Simulation summary

compound  case  functional  highest occupied orbital energy (1 Å apart) [eV]  highest occupied orbital energy (1.1 Å apart) [eV]  highest occupied orbital energy (1.2 Å apart) [eV]  highest occupied orbital energy (1.3 Å apart) [eV]  highest occupied orbital energy (1.4 Å apart) [eV]  highest occupied orbital energy (1.5 Å apart) [eV]
an isolated pair of neutral Os and Hg atoms  lowest electronic state found  scalar-relativistic r2SCAN  -4.92  -5.18  -5.33  -5.14  -4.84  -4.68